At the r²SCAN ΔSCF on r²SCAN+rVV10 geometries level, a surface Rh atom (bonded to 9 Rh, and to N and Ta of the adsorbate; 0.3 Å above the adsorbate-free surface's top heavy atom) beside intact adsorbed Ta(NMe2)5 on uncovered (111) face of rhodium (θ = 1.01 nm⁻²) (remark: its lab check passed, but had no case like this; at best metastable, as a reacted form is lower) shows a binding energy of the Rh 3d5/2 photoemission line (zero at the Fermi level, calibrated using one measured line) of 307.25 eV, a Rh 3d5/2 core-level shift with respect to the substrate line of 0.03 eV, a ΔBE_initial(Rh 3d5/2) vs. substrate peak of -0.19 eV and a final-state (screening) contribution to the Rh 3d5/2 binding energy shift from the substrate line of 0.22 eV.